Relaxed structures from a DFT study of Ir on Zr's site in ZrO2 (P21/c)

They can include metastable forms, forms that only their symmetry keeps from distorting, and reference structures, such as a clean host or a free molecule. Many lattices were held, and may come from another functional. Learned potentials proposed many of the starting structures, and made any amorphous part.

A supercell with the defect (1 Ir, 96 O and 47 Zr atoms, charge +3, net moment 2 μB), relaxed in HSE06:
144
Lattice="-4.2917 -10.4497 -5.2508 4.2917 -10.4497 5.2508 -11.1685 5.2249 5.2802" pbc="T T T"
Zr -3.33 -10.223 -3.638
O -4.928 -9.075 -2.791
O -4.509 -6.525 -2.476
O -4.498 -11.787 -2.449
O -7.751 -9.532 -1.851
O -2.579 -4.237 -1.873
O -2.619 -14.801 -1.824
O -2.605 -9.544 -1.804
Zr -6.067 -10.666 -1.499
Zr -6.083 -5.443 -1.489
Zr -3.801 -13.293 -1.071
Zr -8.964 -8.06 -1.085
Zr -3.822 -8.036 -1.087
O -2.107 -17.425 -0.794
O -2.089 -12.184 -0.785
O -7.261 -12.143 -0.765
O -12.395 -6.955 -0.771
O -7.262 -6.936 -0.768
O -2.125 -6.897 -0.777
O -0.21 -14.452 -0.118
O -5.377 -14.417 -0.098
O -10.531 -9.178 -0.102
O -5.367 -9.175 -0.125
O -0.25 -9.18 -0.122
O -10.554 -3.954 -0.098
O -0.228 -3.968 -0.128
O -5.352 -3.94 -0.133
O -10.074 -6.493 0.143
O -4.919 -11.722 0.154
O -4.937 -6.483 0.15
O -3.013 -3.462 0.714
O -3.043 -13.965 0.814
O -8.194 -8.754 0.799
O -3.045 -8.716 0.801
O -13.43 -3.486 0.818
O -8.196 -3.516 0.799
Zr -1.409 -18.025 1.148
Zr -6.482 -12.832 1.119
Zr -1.346 -12.85 1.102
Zr -11.612 -7.626 1.123
Zr -6.496 -7.616 1.127
Zr -1.357 -7.587 1.105
Zr -11.651 -2.393 1.129
Zr -6.493 -2.389 1.11
Zr -1.337 -2.427 1.189
Zr 0.898 -15.473 1.529
Zr -9.389 -10.239 1.536
Zr -4.232 -10.224 1.533
Zr 0.818 -10.206 1.452
Zr -9.393 -5.003 1.544
Zr -4.244 -4.989 1.531
Zr 0.9 -5.019 1.531
Zr -4.237 0.211 1.533
Zr -4.275 -15.439 1.551
O -2.49 -11.328 1.839
O -2.54 -6.095 1.842
O -7.68 -0.909 1.849
O -2.526 -0.922 1.838
O -2.561 -16.581 1.861
O -7.693 -11.367 1.863
O -12.815 -6.123 1.887
O -7.689 -6.128 1.863
O -5.825 -14.331 2.525
O -0.658 -14.312 2.523
O -10.965 -9.135 2.523
O -5.8 -9.109 2.518
O -0.594 -9.086 2.527
O -10.974 -3.882 2.528
O -5.807 -3.88 2.503
O -0.655 -3.872 2.523
O -5.805 1.334 2.519
O -5.343 -1.341 2.747
O -5.375 -17.014 2.759
O -10.521 -11.855 2.756
O -5.347 -11.79 2.769
O -0.138 -11.768 2.754
O -10.498 -6.586 2.771
O -5.349 -6.551 2.784
O -0.223 -6.543 2.761
O -10.527 -1.336 2.767
O -8.653 -14.764 3.4
O -3.488 -14.772 3.425
O -8.63 -9.564 3.432
O 1.763 -9.55 3.4
O -3.459 -9.539 3.425
O -8.639 -4.326 3.438
O -3.454 -4.277 3.384
O -8.614 0.867 3.436
Zr -12.077 -10.691 3.742
Zr -6.918 -10.678 3.732
Zr -1.771 -10.67 3.744
Zr -6.933 -5.443 3.749
Zr -1.79 -5.433 3.744
Zr -6.896 -0.224 3.737
Zr -6.925 -15.902 3.752
Zr -12.059 -5.464 3.757
Zr -12.08 -0.214 3.756
Zr 0.435 -13.293 4.121
Zr -9.802 -13.293 4.173
Zr -4.683 -13.284 4.17
Zr -9.826 -8.082 4.159
Zr -4.665 -8.058 4.159
Zr 0.428 -7.995 4.194
Zr -9.839 -2.828 4.16
Zr -4.675 -2.823 4.155
Zr -9.783 2.334 4.169
O 2.507 -11.934 4.433
O -8.136 -12.185 4.476
O -2.956 -12.161 4.469
O -8.123 -6.946 4.495
O -2.972 -6.92 4.487
O -8.13 -1.717 4.472
O -11.361 -14.853 4.989
O -6.25 -9.178 5.143
O -1.095 -9.18 5.142
O -6.232 -3.954 5.144
O -10.975 -11.816 5.412
O -5.808 -11.724 5.394
O -0.599 -11.726 5.362
O -10.934 -6.496 5.397
O -0.621 -6.517 5.384
O -10.946 -1.28 5.405
O -5.792 -1.269 5.376
O -5.798 -6.513 5.454
O -10.666 3.721 5.67
O 1.255 -8.761 6.009
O -3.895 -3.532 6.034
O -9.062 -8.735 6.059
O -3.911 -8.748 6.053
O -9.083 -3.528 6.062
O -9.073 1.723 6.074
Zr -7.345 -7.698 6.329
Zr -7.384 -2.377 6.325
Zr -2.211 -7.635 6.377
Zr -5.088 -10.252 6.786
Zr -5.067 -4.997 6.768
O -8.565 -11.344 7.111
O -3.43 -6.152 7.116
O -8.534 -6.078 7.104
O -8.559 -0.898 7.099
O -6.628 -9.079 7.764
O -6.798 -3.949 7.755
O -6.319 -6.47 8.206
Ir -7.846 -5.337 8.735
